| formula | symmetry | system | functional | remark | result |
|---|---|---|---|---|---|
| Mg6O4SeS | P-3m1 | 2 + 2 superlattice | DFT (PBEsol) | - | volume 12.3 A^3/atom |
| TiWCo₄Al₂ | #123 | 1/1 superlattice | PET-OMat-S (machine-learned potential) | - | G_VRH 86.39 GPa; aggregate Young's modulus Y (VRH) 224.5 GPa; second-order elastic constant C11 320.8 GPa; second-order elastic constant C12 115.6 GPa; second-order elastic constant C13 141.6 GPa; second-order elastic constant C33 244.9 GPa |
| ZrS₂ | - | 2D form, parallel-stacked bilayer with S directly above non-interfacial S | PET-OMat-S+D3(BJ) (machine-learned potential) | - | bilayer binding energy 0.393 J m⁻² |
| VTeSe | - | 2D form, bilayer, one layer rotated by 180°, Se at the hollow site | PBE+D3(BJ) | doubtful | mean density of states in a window of roughly ±0.2 eV centred on EF 0.352 states/eV per atom; electron spin polarization in an energy window around EF -30.34 % |